DFT results

TiNb2N3 [P-6m2] by SevenNet-0 (machine-learned potential) → shear modulus (Hill average) 139.6 GPa, Young's modulus (Hill average) 366.7 GPa, elastic constant C11 497.8 GPa, elastic constant C12 246.4 GPa, elastic constant C13 186.3 GPa, elastic constant C33 744.5 GPa